Simulation summary

Task: estimate the r2SCAN with HSE06 band edges result for interstitial H in orthorhombic AgAlO2 (chemical potential limit: equilibrium with host decomposition phases).
Answer: energy of formation for net charge +1 with the electron chemical potential at the VBM -0.16 eV, energy of formation for net charge 0 with the electron chemical potential at the VBM 2.16 eV and energy of formation for net charge -1 with the electron chemical potential at the VBM 5.17 eV

Task: estimate the r2SCAN with HSE06 band edges result for a vacancy on the O sublattice in LiGeBO4 in I-4, #82 (at the allowed chemical potentials that minimize its formation energy) (remark: further charges may be stable).
Answer: energy of formation for net charge +2 with the electron chemical potential at the VBM -3.78 eV, energy of formation for net charge +1 with the electron chemical potential at the VBM -1.20 eV and energy of formation for net charge 0 with the electron chemical potential at the VBM 1.65 eV

Q: What does r2SCAN+rVV10 with HSE06 band edges give for O-site F in PdSe2O5 in C2/c, #15 (8f (0.13, 0.23, 0.13), at equilibrium with the competing phases the host would decompose into)?
A: The energy of formation for net charge +1 with the electron chemical potential at the VBM is -0.23 eV, the energy of formation for net charge 0 with the electron chemical potential at the VBM is 1.41 eV and the energy of formation for net charge -1 with the electron chemical potential at the VBM is 3.45 eV.

Q: What does r2SCAN+rVV10 with HSE06 band edges give for P-site Ge in GeAs2-type SiP2 (4h position, fractional coordinates 0.11, 0.61, 0.5, optimal growth conditions for forming this defect) (remark: further charges may be stable)?
A: The energy of formation for net charge 0 with the electron chemical potential at the VBM is 0.80 eV and the energy of formation for net charge -1 with the electron chemical potential at the VBM is 1.71 eV.

Task: estimate the r2SCAN with HSE06 band edges result for Ag-site Er in Ag3AuSeS in I213, #199 (Wyckoff site 12b, x = 0.86, y = 0, z = 0.25, growth conditions minimizing the defect formation energy) (remark: further charges may be stable).
Answer: energy of formation for net charge +2 with the electron chemical potential at the VBM 0.51 eV, energy of formation for net charge +1 with the electron chemical potential at the VBM 1.48 eV and energy of formation for net charge 0 with the electron chemical potential at the VBM 2.48 eV

Q: What does r2SCAN with HSE06 band edges give for interstitial Li in 10H-SiC in P3m1, #156 (at the allowed chemical potentials that minimize its formation energy)?
A: The energy of formation for net charge +1 with the electron chemical potential at the VBM is -0.13 eV and the energy of formation for net charge 0 with the electron chemical potential at the VBM is 2.71 eV.

Q: What does r2SCAN with HSE06 band edges give for Sc-site Zr in Sm2CoScO6 in P21/c, #14 (at the allowed chemical potentials that minimize its formation energy) (remark: further charges may be stable)?
A: The energy of formation for net charge +1 with the electron chemical potential at the VBM is -1.90 eV.

Q: What does r2SCAN with HSE06 band edges give for Hg vacancy in Cu2HgIn2S5 in Cm (in the growth that favours it most) (remark: further charges may be stable)?
A: The energy of formation for net charge -1 with the electron chemical potential at the VBM is 1.20 eV and the energy of formation for net charge -2 with the electron chemical potential at the VBM is 1.90 eV.

Q: What does r2SCAN with HSE06 band edges give for Sb-site Te in CaAgSb in Pnma, #62 (at the allowed chemical potentials that minimize its formation energy) (remark: further charges may be stable)?
A: The energy of formation for net charge +1 with the electron chemical potential at the VBM is 1.16 eV and the energy of formation for net charge 0 with the electron chemical potential at the VBM is 1.56 eV.

Task: estimate the r2SCAN with HSE06 band edges result for a vacancy on the O sublattice in double perovskite NaCa2IO6 (Wyckoff 4e, x = 0.18, y = 0.17, z = 0.45, equilibrated with the competing phases the compound would decompose into) (remark: further charges may be stable).
Answer: energy of formation for net charge +2 with the electron chemical potential at the VBM -2.00 eV, energy of formation for net charge +1 with the electron chemical potential at the VBM -0.18 eV and energy of formation for net charge 0 with the electron chemical potential at the VBM 1.96 eV

Q: What does r2SCAN with HSE06 band edges give for La-site Dy in La3Mo4O16F in P-1, #2 (2i site at (0.22, 0.72, 0.38), under the growth conditions most favorable for the defect)?
A: The energy of formation for net charge 0 with the electron chemical potential at the VBM is 0.35 eV.

Q: What does r2SCAN+rVV10 with HSE06 band edges give for Te-site N in MgCd4Te5 in R3m, #160 (lattice site 3a (0 0 0.35), growth environment most favourable for its incorporation)?
A: The energy of formation for net charge +1 with the electron chemical potential at the VBM is 3.23 eV, the energy of formation for net charge 0 with the electron chemical potential at the VBM is 2.68 eV and the energy of formation for net charge -1 with the electron chemical potential at the VBM is 2.77 eV.

Q: What does r2SCAN with HSE06 band edges give for Al vacancy in defect chalcopyrite HgAl2Se4 in I-4 (site 2b at 0 0 0.5, in the growth that favours it most) (remark: further charges may be stable)?
A: The energy of formation for net charge -3 with the electron chemical potential at the VBM is 6.96 eV.

Q: What does r2SCAN with HSE06 band edges give for As-site Mo in α-quartz-type GaAsO4 (at the allowed chemical potentials that minimize its formation energy) (remark: further charges may be stable)?
A: The energy of formation for net charge +1 with the electron chemical potential at the VBM is -2.84 eV, the energy of formation for net charge 0 with the electron chemical potential at the VBM is 1.59 eV and the energy of formation for net charge -1 with the electron chemical potential at the VBM is 6.00 eV.

Task: estimate the r2SCAN+rVV10 with HSE06 band edges result for O vacancy in SeO2 in P42/mbc (site 8h at 0.06 0.83 0, in the growth that favours it most) (remark: further charges may be stable; The perfect crystal gains by a distortion that a defect or a carrier set off in another calculation, so it is probably unstable at 0 K, and these numbers are for the undistorted form).
Answer: energy of formation for net charge +2 with the electron chemical potential at the VBM -2.04 eV, energy of formation for net charge +1 with the electron chemical potential at the VBM -0.63 eV and energy of formation for net charge 0 with the electron chemical potential at the VBM 1.02 eV

Q: What does r2SCAN with HSE06 band edges give for a native N interstitial in wurtzite-derived BeSiN2 (at the allowed chemical potentials that minimize its formation energy)?
A: The energy of formation for net charge +3 with the electron chemical potential at the VBM is 3.63 eV, the energy of formation for net charge +2 with the electron chemical potential at the VBM is 3.61 eV, the energy of formation for net charge +1 with the electron chemical potential at the VBM is 4.45 eV, the energy of formation for net charge 0 with the electron chemical potential at the VBM is 6.84 eV, the energy of formation for net charge -1 with the electron chemical potential at the VBM is 10.34 eV and the energy of formation for net charge -2 with the electron chemical potential at the VBM is 16.56 eV.

Task: estimate the r2SCAN+rVV10 with HSE06 band edges result for Se-site As in AgAuTeSe3 in P21/m, #11 (2e position (0.4, 0.25, 0.35), grown under conditions most conducive to this defect).
Answer: energy of formation for net charge 0 with the electron chemical potential at the VBM 0.83 eV and energy of formation for net charge -1 with the electron chemical potential at the VBM 0.84 eV

Q: What does r2SCAN+rVV10 with HSE06 band edges give for a vacancy on the Te sublattice in BiSb7Te12 in C2/m, #12 (Wyckoff position 8j (0.03, 0.38, 0.35), chemical potential limit giving the lowest defect formation energy) (remark: further charges may be stable)?
A: The energy of formation for net charge +2 with the electron chemical potential at the VBM is 1.02 eV, the energy of formation for net charge +1 with the electron chemical potential at the VBM is 1.32 eV and the energy of formation for net charge 0 with the electron chemical potential at the VBM is 1.36 eV.

Task: estimate the r2SCAN+rVV10 with HSE06 band edges result for Mg-site Ni in MgHg2Se3 in Imm2, #44 (at the allowed chemical potentials that minimize its formation energy).
Answer: energy of formation for net charge +3 with the electron chemical potential at the VBM 1.29 eV, energy of formation for net charge +2 with the electron chemical potential at the VBM 0.74 eV, energy of formation for net charge +1 with the electron chemical potential at the VBM 0.35 eV, energy of formation for net charge 0 with the electron chemical potential at the VBM 0.50 eV and energy of formation for net charge -1 with the electron chemical potential at the VBM 1.80 eV

Task: estimate the r2SCAN+rVV10 with HSE06 band edges result for Na-site Li in antifluorite Na2Se in Fm-3m, #225 (at the allowed chemical potentials that minimize its formation energy).
Answer: energy of formation for net charge 0 with the electron chemical potential at the VBM 0.31 eV

Q: What does r2SCAN with HSE06 band edges give for Ce on Li's site in Li3BN2 in P21/c (site 4e at 0.25 0.52 0.5, in the growth that favours it most) (remark: further charges may be stable)?
A: The energy of formation for net charge -3 with the electron chemical potential at the VBM is 17.62 eV.

Q: What does r2SCAN with HSE06 band edges give for K vacancy in K3Cd2SbO6 in C2/m (site 4g at 0 0.32 0, in the growth that favours it most) (remark: further charges may be stable)?
A: The energy of formation for net charge +1 with the electron chemical potential at the VBM is 1.24 eV, the energy of formation for net charge 0 with the electron chemical potential at the VBM is 1.10 eV and the energy of formation for net charge -1 with the electron chemical potential at the VBM is 1.96 eV.

Task: estimate the r2SCAN+rVV10 with HSE06 band edges result for interstitial Cl in tungstenite (WS2) in P63/mmc, #194 (at the allowed chemical potentials that minimize its formation energy).
Answer: energy of formation for net charge +1 with the electron chemical potential at the VBM 3.74 eV and energy of formation for net charge -1 with the electron chemical potential at the VBM 4.55 eV

Q: What does r2SCAN with HSE06 band edges give for Zn-site Al in Zn3(AsO4)2 in P21/c, #14 (lattice site 2a (0 0 0), growth environment most favourable for its incorporation) (remark: further charges may be stable)?
A: The energy of formation for net charge +1 with the electron chemical potential at the VBM is -2.27 eV and the energy of formation for net charge -1 with the electron chemical potential at the VBM is 5.97 eV.

Q: What does r2SCAN with HSE06 band edges give for O-site F in ZnGa2O4 in Imma, #74 (8h position, fractional coordinates 0, 0.01, 0.24, optimal growth conditions for forming this defect)?
A: The energy of formation for net charge +1 with the electron chemical potential at the VBM is -2.30 eV and the energy of formation for net charge 0 with the electron chemical potential at the VBM is 1.04 eV.

Q: What does r2SCAN with HSE06 band edges give for F on O's site in pseudowollastonite-type BaGeO3 in C2/c (site 8f at 0.22 0.41 0.39, in the growth that favours it most)?
A: The energy of formation for net charge +1 with the electron chemical potential at the VBM is -2.22 eV, the energy of formation for net charge 0 with the electron chemical potential at the VBM is 1.62 eV and the energy of formation for net charge -1 with the electron chemical potential at the VBM is 4.95 eV.

Task: estimate the r2SCAN+rVV10 with HSE06 band edges result for Al on Ge's site in orthorhombic GeS2 in Fdd2 (site 8a at 0 0 0, in the growth that favours it most).
Answer: energy of formation for net charge +1 with the electron chemical potential at the VBM 1.01 eV, energy of formation for net charge 0 with the electron chemical potential at the VBM 1.07 eV and energy of formation for net charge -1 with the electron chemical potential at the VBM 2.16 eV

Task: estimate the r2SCAN with HSE06 band edges result for Hf vacancy in beta-HfMo2O8 in C2/c (in the growth that favours it most).
Answer: energy of formation for net charge +3 with the electron chemical potential at the VBM 3.43 eV, energy of formation for net charge +1 with the electron chemical potential at the VBM 5.90 eV, energy of formation for net charge 0 with the electron chemical potential at the VBM 7.45 eV, energy of formation for net charge -1 with the electron chemical potential at the VBM 9.30 eV, energy of formation for net charge -2 with the electron chemical potential at the VBM 11.54 eV and energy of formation for net charge -4 with the electron chemical potential at the VBM 15.78 eV

Q: What does r2SCAN with HSE06 band edges give for Cu on Zn's site in CuZn3InS5 in P1 (site 1a at 0.99 0.4 0.79, in the growth that favours it most) (remark: further charges may be stable)?
A: The energy of formation for net charge 0 with the electron chemical potential at the VBM is 0.45 eV, the energy of formation for net charge -1 with the electron chemical potential at the VBM is 1.04 eV and the energy of formation for net charge -2 with the electron chemical potential at the VBM is 4.00 eV.

Task: estimate the r2SCAN with HSE06 band edges result for Cd-site In in Cd2P6O17 in P21/c, #14 (at the allowed chemical potentials that minimize its formation energy) (remark: By its imaginary polar vibration the perfect crystal would distort at 0 K, and these numbers are for the undistorted form).
Answer: energy of formation for net charge +1 with the electron chemical potential at the VBM -2.98 eV, energy of formation for net charge 0 with the electron chemical potential at the VBM 2.06 eV and energy of formation for net charge -1 with the electron chemical potential at the VBM 6.82 eV

Task: estimate the r2SCAN with HSE06 band edges result for La-site Pr in La3CuSiS7 in P63, #173 (at the allowed chemical potentials that minimize its formation energy).
Answer: energy of formation for net charge 0 with the electron chemical potential at the VBM 0.00 eV

Task: estimate the r2SCAN with HSE06 band edges result for interstitial H in Mg2CdO3 in P-3m1 (in the growth that favours it most).
Answer: energy of formation for net charge +1 with the electron chemical potential at the VBM -1.02 eV, energy of formation for net charge 0 with the electron chemical potential at the VBM 2.60 eV and energy of formation for net charge -1 with the electron chemical potential at the VBM 6.57 eV